First-principles data

Compound & System & Method & Remark & ¹⁷O C_Q [MHz] \\
\hline
amorphous InGaZnO4 of low density (4.75 g/cm³) & O atom (bonded to 3 In at 2.08 to 2.12 Å), defect-free, quenched sample 7 & r²SCAN with semicore states & such values missed their lab check; a learned potential made the glass & 4.80 \\